Simulation summary

tetragonal K$_{2}$SrPuF$_{8}$ [#119]
functional: r2SCAN+U
mean K Bader volume: 18.0 Å3
mean Sr Bader volume: 17.0 Å3
mean Pu Bader volume: 15.5 Å3
mean F Bader volume: 15.4 Å3

monoclinic C$_{4}$H$_{5}$FO$_{2}$ [#14]
functional: r2SCAN+rVV10
mean C Bader volume: 8.9 Å3
mean H Bader volume: 5.2 Å3
mean O Bader volume: 16.4 Å3
mean F Bader volume: 15.1 Å3

tetragonal MnFe$_{2}$F$_{8}$ [#121]
functional: r2SCAN+U
mean Mn Bader volume: 9.9 Å3
mean Fe Bader volume: 7.3 Å3
mean F Bader volume: 12.6 Å3

orthorhombic SrAl [#63]
functional: r2SCAN
mean Sr Bader volume: 24.4 Å3
mean Al Bader volume: 43.4 Å3

KCu3F9 [Amm2]
functional: r2SCAN
mean K Bader volume: 22.5 Å3
mean Cu Bader volume: 7.3 Å3
mean F Bader volume: 14.2 Å3

rhombohedral ordered AgGa$_{0.5}$Al$_{0.5}$ [#160]
functional: r2SCAN
mean Ag Bader volume: 18.8 Å3
mean Ga Bader volume: 16.5 Å3
mean Al Bader volume: 12.7 Å3

Y2Ti3Sn4 [Pnma]
functional: r2SCAN
mean Y Bader volume: 16.9 Å3
mean Ti Bader volume: 13.5 Å3
mean Sn Bader volume: 32.4 Å3

IrBr2Cl [C2/m]
functional: r2SCAN+rVV10
mean Ir Bader volume: 15.8 Å3
mean Br Bader volume: 29.1 Å3
mean Cl Bader volume: 26.0 Å3

tetragonal ScTi$_{2}$SnN [#123]
functional: r2SCAN
mean Sc Bader volume: 10.8 Å3
mean Ti Bader volume: 12.0 Å3
mean Sn Bader volume: 31.1 Å3
mean N Bader volume: 12.8 Å3

Nb2Pd [Fmmm]
functional: r2SCAN
mean Nb Bader volume: 16.2 Å3
mean Pd Bader volume: 18.0 Å3

monoclinic LaNiSn [#12]
functional: r2SCAN
mean La Bader volume: 23.8 Å3
mean Ni Bader volume: 17.3 Å3
mean Sn Bader volume: 29.1 Å3

orthorhombic VMo$_{2}$B$_{2}$ [#65]
functional: r2SCAN
mean V Bader volume: 10.2 Å3
mean Mo Bader volume: 13.9 Å3
mean B Bader volume: 8.2 Å3